First-principles data

r2SCAN with semicore states run on InGaZnO₄ (amorphous, quench rate = 270 K/ps), Ga atom (bonded to 5 O at 1.85 to 2.03 Å) (the higher in coupling of 2 such), defect-free, quenched sample 3 (remark: such values missed their lab check; a learned potential made the glass; the sign means little, as η is near 1) finished: nuclear quadrupole coupling constant C_Q of ⁷¹Ga = -12.7 MHz